hexagonal NiSe, (0001)-plane biaxial strain: -2% | GGA-PBE | calculated band gap 0.0 eV
cinnabar-type HgSe | r2SCAN+rVV10 | calculated band gap 1.0 eV; vs experimental value: HgSe (F-43m): band gap = 0.0 eV (zero-gap material)
Cr₂CoPd [No. 123] | GGA-PBE (remark: doubtful) | calculated band gap 0.0 eV
K2NiF4-type Sr₂MnO₄, +1% [110] uniaxial strain | GGA-PBEsol | calculated band gap 0.5 eV